Simulation summary

r²SCAN+rVV10 predicts that the etch step *RuO + *F → RuOF(g) (the Ru is an adatom, and takes F from the terrace) on (0001) surface of ruthenium carrying 8.9 F per nm² on the terrace (1.01 nm² cell) (remark: not checked against measurements; a structure isn't fully relaxed; the initial surface has a lower form) has a surface reaction energy before product desorption of -1.32 eV.
DFT-r2SCAN gives N-site P at an IDB* on the (10-10) plane in AlN in P6_3mc, no. 186 (charge 0) (remark: not checked against measurements) a segregation energy at the site closest to the fault plane (negative = bound) of 0.109 eV and a minimum segregation energy among sites near the fault, negative if attractive of -0.030 eV.
r²SCAN+rVV10 predicts that the reaction MoF6 → MoF6* (between the inhibitors) at a full inhibitor layer of acetylacetone (enol) (bound by Hacac → C5H7O2* + ½ H2; 2.7 per nm²) on clean W(110) surface (1.48 nm² cell) (remark: not checked against measurements; the inhibitors move aside, over an unknown barrier) has a final-state energy with products adsorbed, relative to reactants at infinite separation of -2.06 eV.
rev-vdW-DF2 gives surface decomposition of SiClF3* to SiClF2* + F* on the Si termination of tetragonal-phase WSi2(112) (remark: not checked against measurements) a reaction energy at infinite separation of the adsorbed species of -1.11 eV.
CCSD(T)//ωB97X-D3(BJ) gives the dipolar dissociation (DD) channel e⁻ + GaClI → I⁻ + [GaCl]⁺ + e⁻ (gas phase) (remark: not checked against measurements) a thermodynamic threshold (T = 0 K) of 7.80 eV.
PBEsol on r²SCAN+rVV10 geometries gives Ruddlesden-Popper-type Ba2ZrO4 (stress-free, space group I4/mmm, the ideal Ruddlesden-Popper cell's axes a ≤ b) (remark: this method missed its lab check; functionals give different space groups) an ε_∞ along a of 4.51, an ε_∞ (E ∥ b) of 4.51 and an ε^∞_cc of 4.64.
RPBE//r²SCAN+rVV10 predicts that a neutral Sb atom on Si's site in clean Si(001)-2×1, with its top layer of Sb (2.36 nm² cell) (remark: r2SCAN+rVV10 missed its lab check; includes a rearrangement of the surface) has an energy change on moving the atom from the ninth to the third layer, beneath a dimer row of 0.12 eV.
DFT-r2SCAN gives a carbon interstitial defect (C_i) in OsSi in Pm-3m, no. 221 (remark: not checked against measurements) a relative formation energy of C (most stable site = 0) under extreme Os-rich conditions, at which a native defect forms at no energy cost of 1.34 eV, a relative formation energy of C (most stable site = 0) under extreme Si-rich conditions, at which a native defect forms at no energy cost of 1.24 eV and a formation energy relative to the most stable C site, at the midpoint of the chemical potential range of 0.54 eV.
HSE06-D3(BJ)//r²SCAN+rVV10 gives the ligand transfer F* + HCl → Cl* + HF, which hands Cl to a top Hf atom (originally bonded to 6 F) on HfF4 in amorphous form (1.39 nm² cell) (remark: not checked against measurements; one site of one small amorphous model) an energy of adsorption before the reaction step (negative if bound) of -0.49 eV, an E_rxn, isolated reactants to isolated products of 0.10 eV, an energy of reaction from the isolated reactants to the adsorbed products, without desorption of -0.37 eV and a desorption energy of the gaseous reaction product of 0.47 eV.
scalar-relativistic LDA predicts that a free pair of neutral rubidium and barium atoms (lowest electronic state found, relative to the separate atoms) (remark: not checked against measurements) has a two-body interaction energy at 0.8 Å separation of 606.6 eV, a two-body interaction energy at 0.9 Å separation of 391.0 eV, a two-body interaction energy at 1 Å separation of 264.4 eV, a two-body interaction energy at 1.1 Å separation of 184.0 eV, a two-body interaction energy at 1.2 Å separation of 130.0 eV and a two-body interaction energy at 1.3 Å separation of 92.39 eV.
PBEsol (partly with r²SCAN force constants) + T-matrix and Boltzmann transport predicts that phosphorus substituting for oxygen (PO) in wurtzite BeO (neutral, 1 unpaired electron, 1e20 defects/cm³) (remark: the same calculation in r2SCAN missed its lab check; leaves out scattering by the defect's spin or reorientation; the change in the bonds probably reaches beyond the atoms calculated; from a small supercell, whose images affect the defect strongly; rough, as an atom is too loosely held to be harmonic) has a lattice thermal conductivity perpendicular to the c axis at 300 K of 117 W m⁻¹ K⁻¹ and a c-axis lattice thermal conductivity κ_L at 300 K of 138 W m⁻¹ K⁻¹.
DFT (LDA) predicts that strontium-doped ZrO2 in the polar Pca2_1 phase, Sr on 3.12% of cation sites with compensating V_O on 1.56% of O sites ((001) film at -1% biaxial strain, one quasi-random Zr31SrO63 cell, uniform polarization reversal through the tetragonal structure) (remark: the same calculation in r2SCAN+rVV10 missed its lab check; real films switch at far lower fields) has an E_c (intrinsic, max. path slope, forward) of 7.5 MV/cm and an ideal coercive field from the steepest point of the switching energy profile, backward of 6.1 MV/cm.
rev-vdW-DF2//r²SCAN+rVV10 predicts that acetylacetone (enol) adsorbed on bare GaN(10-10) (coverage 1.01 per nm², intact) (remark: not checked against measurements; at best metastable, as a reacted form is lower in r2SCAN+rVV10) has an adsorption energy E_ads (negative = exothermic) of -2.15 eV.
RPBE on rescaled r²SCAN geometries gives the Ta-B pair (Ta on Cu's site and interstitial B) in Cu in Fm-3m (108-site supercell) (remark: not checked against measurements; the lone B has another site of nearly the same energy) a binding energy of the lowest-energy configuration found (positive = attractive) of 0.400 eV.
r²SCAN+rVV10 predicts that the band of the rock of AsH2 bonded to Ge (mixed with the wag of AsH2 bonded to Ge; one mode per cell) at the reacting site after the step AsH3(g) → AsH2* + H* (at two bonded surface atoms (bare Ge and bare Ge)) on otherwise H-covered Ge(110) (1.4 nm² cell) (remark: the product may have lower forms) has a harmonic frequency of 610 cm⁻¹ and a harmonic frequency of the deuterated isotopologue (D replacing H) of 437 cm⁻¹.
r²SCAN+rVV10 gives Ti-doped layered hexagonal Al0.67Sc0.33N with charge-compensating cation vacancies (Ti on 18.8%, vacancies on 6.25% of cation sites), layers held flat (stress-free, one quasi-random Al20Sc16Ti9N48 cell) a mean atomic charge of Al from Bader analysis of 2.51 e, a mean atomic charge of Sc from Bader analysis of 1.88 e, a mean atomic charge of Ti from Bader analysis of 2.05 e and a mean atomic charge of N from Bader analysis of -2.06 e.
ωB97M-V without VV10//ωB97X-D3(BJ) gives gaseous InMeCl (name: chloro(methyl)indium) a total dipole moment of 3.41 D.
PBE0-D3(BJ)//ωB97X-D3(BJ) predicts that the gas-phase dissociative electron attachment e⁻ + SiMe2I2 → SiMe2I⁻ + I (remark: not checked against measurements) has a thermodynamic threshold (T = 0 K) of 1.60 eV.
RPBE//r²SCAN+rVV10 gives the etch step Br2(g) → Br (on 1 Hf and 1 O) + Br (on 2 Hf) (Br2 breaking its Br-Br bond) on bare monoclinic HfO2(001) (1.06 nm² cell) (remark: not checked against measurements; the surface is metastable, as it has a lower form) an energy of adsorption before the reaction step (negative if bound) of -0.34 eV and a reaction energy relative to the separated reactants of -0.16 eV.
DFT-r2SCAN gives a single Cl atom inserted into amorphous Ti42Si8N50 (in one cell, at the highest saddle of the easiest endless path, with nearby atoms Si 2.16, Ti 2.23, Si 2.37, Ti 2.43, Ti 2.54 Å away, without zero-point energy) (remark: not checked against measurements; for H in metallic glasses such barriers are mostly above the measured ones; a learned potential made the glass) an overall activation barrier per atom for permeation from Cl2 in the gas phase of 2.01 eV.
DFT-HSE06 gives N_O in amorphous In-Ga oxide (In:Ga = 2:1) (mean over 3 sites with 4 In around the replaced O) (remark: a learned potential made the glass; not checked against measurements, and a related check on crystals missed) a transition level (+/-) above E_v of 1.83 eV.
r²SCAN+rVV10 predicts that polar orthorhombic (Pca21) Hf0.5Zr0.5O2 with Ti on 12.5% of the cation sites ((001) film at +2% biaxial strain, one quasi-random Hf14Zr14Ti4O64 cell, single domain, axis 1 the long one and 3 along the polarization as counted from fluorite) (remark: not checked against measurements) has an elastic constant C44 of 79 GPa, an elastic constant C55 of 37 GPa and an elastic constant C66 of 90 GPa.
RPBE + a Boltzmann size-effect model gives LiAg2Al in Fm-3m, no. 225 (averaged over orientations, single crystal with fully diffuse surfaces) (remark: not checked against measurements; its bulk resistivity comes from a calculation that missed its lab check) a ρ_film (5 nm, 295 K) of 13.5 micro-ohm cm, a ρ_film (10 nm, 295 K) of 9.61 micro-ohm cm, a ρ_film (20 nm, 295 K) of 7.47 micro-ohm cm and a ρ_film (50 nm, 295 K) of 6.12 micro-ohm cm.
r²SCAN+rVV10 predicts that CdZrO3 in the hexagonal 4H structure (stress-free) (remark: not checked against measurements; the 4H hexagonal cell's phonons weren't tested) has an energy with the perovskite phase taken as zero of 387.8 meV per formula unit.
rev-vdW-DF2 gives the reaction Rh(Me-amd)(CO)* → Rh(Me-amd)* + CO* on Al/Rh-terminated RhAl(110) (Me-amd: N,N'-dimethylacetamidinate) (remark: this method missed its lab check) an E_a from the adsorbed reactant of 0.85 eV.
PBEsol on HSE06 geometries gives copper substituting for gallium (CuGa) in monoclinic Ga2O3 (charge -1, spin 1/2, on the Ga site with 6 O at a mean 2.00 Å, about C1 symmetry, nucleus: O with 3 Ga at 1.83 to 2.01 Å and 1 Cu at 2.25 Å, 2.25 Å from the atom with the most spin) an a_iso(¹⁷O) of -4.55 MHz, a ¹⁷O dipolar hyperfine coupling T (A∥ = a_iso + 2T) of -3.72 MHz, an eQV_zz/h at the ¹⁷O nucleus of 3.49 MHz and a local spin population from Voronoi analysis of 0.018 electrons.
scalar-relativistic Hartree-Fock predicts that a free pair of neutral magnesium and platinum atoms (lowest electronic state found, head-on collision, by centre-of-mass energy) (remark: not checked against measurements) has a distance of closest approach at 300 eV of 0.784 Å, a distance of closest approach at 1000 eV of 0.553 Å and a distance of closest approach at 3000 eV of 0.3827 Å.
ωB97M-V//ωB97X-D3(BJ) predicts that gaseous AuMe(CNMe) (name: methyl(methyl isocyanide)gold) has a C-centred 2p character of the orbital holding the additional electron in the structurally relaxed anion of 66 %, a N-centred 2p character of the orbital holding the additional electron in the structurally relaxed anion of 10 %, an Au-centred 5d character of the orbital holding the additional electron in the structurally relaxed anion of 5 %, a C-centred 2s character of the orbital holding the additional electron in the structurally relaxed anion of 4 %, an excess-electron MO fraction outside the free atoms' occupied AO shells (optimized anion) of 6 % and an rms radius of the added electron's orbital at the anion equilibrium geometry of 2.1 Å.
rev-vdW-DF2 gives the reaction Rh(C2H4)2(Cp)* → Rh(cyclo[CCHCHCHCH])(C2H4)2* + H* on Si-terminated MnP-type RhSi(011) (axes b < a < c) (remark: this method puts whole depositions too far uphill) a reaction energy at infinite separation of the adsorbed species of -1.05 eV.
r²SCAN+rVV10 gives initially bare bixbyite In2O3(111), after adsorbing 10.1 HF per nm² (1.78 nm² cell) (remark: a rebuilt layer, which a real surface needn't reach) a ΔE_vac vs. the unmodified surface (referenced to the potential deep in the slab) of 0.52 eV.
r²SCAN + T-matrix and Boltzmann transport gives cobalt substituting for silicon (CoSi) in 4H-SiC (4H polytype, hexagonal (h) Si site, charge -2, 3 unpaired electrons, no free-carrier scattering, 1e20 defects/cm³, averaged over directions) (remark: this method missed its lab check on dopants that give free carriers; the defect's scattering is probably a little low; leaves out scattering by the defect's spin or reorientation) a κ_ph at 300 K for a 20 nm phonon-boundary scattering length of 24.7 W m⁻¹ K⁻¹, a κ_ph at 300 K for a 100 nm phonon-boundary scattering length of 52.3 W m⁻¹ K⁻¹ and a κ_ph at 300 K for a 1000 nm phonon-boundary scattering length of 97.8 W m⁻¹ K⁻¹.
r²SCAN ΔSCF on HSE06 geometries predicts that a Zn atom (bonded to 4 O at 1.91 to 2.09 Å; 2.5 Å into the amorphous InGaZn4O7 from the interface) in a stack of amorphous HfO2 on amorphous InGaZn4O7 (remark: atoms' shifts narrowly missed their lab check; one small model of the interface) has a Zn 2p core-electron binding energy shift (ΔCEBE), with the a-InGaZn4O7 interior average set to zero of -0.41 eV.